Computed values

tetragonal lead aluminum niobium oxide (Pb<sub>2</sub>AlNbO<sub>6</sub>) (space group P4/mmm, tetragonal) | PBE | enthalpy of formation -2.1 eV/atom
hexagonal hafnium molybdenum nitride (HfMoN<sub>2</sub>) (space group P-6m2, hexagonal) | r2SCAN+rVV10 (remark: doubtful: it includes the strain energy of another functional's geometry) | enthalpy of formation -1.1 eV/atom
monoclinic nickel tin antimonide (Ni<sub>3</sub>Sn<sub>3</sub>Sb) (space group Cm, monoclinic) | vdW-DF2 | enthalpy of formation 0.1 eV/atom
15R-ZnS (space group R3m), started as R3m (form 2) | PET-OMAD-S (machine-learned potential) | enthalpy of formation -0.8 eV/atom; vs measured: ZnS (F-43m): formation enthalpy -205.98 kJ/mol (298 K, more stable of two crystalline forms)
cubic barium zirconium titanium oxide (Ba<sub>2</sub>ZrTiO<sub>6</sub>) (space group Fm-3m, cubic), relaxed from Fm-3m | MACE-MPA-0+D3(BJ) (machine-learned potential) | enthalpy of formation -3.4 eV/atom
hexagonal Co<sub>4</sub>C<sub>2</sub>AsCl (space group P-6m2, hexagonal) | PBEsol | enthalpy of formation 0.1 eV/atom
Mn4Co4Si3Ge (space group Pm) | PBE | enthalpy of formation -0.4 eV/atom
hexagonal trivanadium silicide (space group P6<sub>3</sub>/mmc, hexagonal) | LDA (remark: doubtful: it includes the strain energy of another functional's geometry) | enthalpy of formation -0.3 eV/atom; vs measured: V3Si (cubic, Pm-3n): formation enthalpy -154.9 kJ/mol
orthorhombic intermetallic AgIn<sub>3</sub> (space group Cmmm, orthorhombic) | r2SCAN | enthalpy of formation 0.0 eV/atom
tetragonal tungsten trisulfide (space group P-42<sub>1</sub>m, tetragonal) | SCAN (remark: doubtful: it includes the strain energy of another functional's geometry) | enthalpy of formation -0.2 eV/atom
cubic PZT 50/50 (space group Fm-3m, cubic) | r2SCAN | enthalpy of formation -2.6 eV/atom
ZrWN (space group Cm) | SCAN (remark: doubtful: it includes the strain energy of another functional's geometry) | enthalpy of formation -0.8 eV/atom
tetragonal intermetallic PdCuCo<sub>4</sub> (space group P4/mmm, tetragonal) | vdW-DF (remark: doubtful: it includes the strain energy of another functional's geometry) | enthalpy of formation 0.7 eV/atom
CoCu2 (space group P-3m1) | r2SCAN (remark: doubtful: it includes the strain energy of another functional's geometry) | enthalpy of formation 0.1 eV/atom
tetragonal intermetallic BaZrAl<sub>6</sub> (space group P4/mmm, tetragonal) | PET-OMat-S (machine-learned potential) | enthalpy of formation -0.1 eV/atom
TaNb2C3 (space group Immm) | PBE | enthalpy of formation -0.6 eV/atom
rhombohedral Ge<sub>9</sub>Si (space group R3m, rhombohedral) | r2SCAN | enthalpy of formation 0.0 eV/atom
InGaSe2 (space group P4/mmm) | r2SCAN+D3(BJ) | enthalpy of formation -0.5 eV/atom
rhombohedral hafnium vanadium tungsten carbide (HfVWC<sub>2</sub>) (space group R3m, rhombohedral) | RPBE (remark: doubtful: it includes the strain energy of another functional's geometry) | enthalpy of formation -0.4 eV/atom
monoclinic ZrGeSi<sub>2</sub>O<sub>8</sub> (space group C2, monoclinic) | SevenNet-l3i5+D3(BJ) (machine-learned potential) | enthalpy of formation -2.6 eV/atom
ZrGeSiN4 (space group Pm) | PBE (remark: doubtful: it includes the strain energy of another functional's geometry) | enthalpy of formation -0.6 eV/atom
orthorhombic AlB<sub>3</sub>N<sub>3</sub>As (space group Pmm2, orthorhombic) | PET-MAD-S 1.6 (machine-learned potential) (remark: doubtful: it includes the strain energy of another functional's geometry) | enthalpy of formation -0.3 eV/atom
orthorhombic Al<sub>8</sub>P<sub>7</sub>As (space group Pmm2, orthorhombic) | MACE-MPA-0 (machine-learned potential) | enthalpy of formation -0.6 eV/atom
tetragonal intermetallic MnIr<sub>6</sub>Ni<sub>5</sub> (space group P4/mmm, tetragonal) | PBE | enthalpy of formation 0.0 eV/atom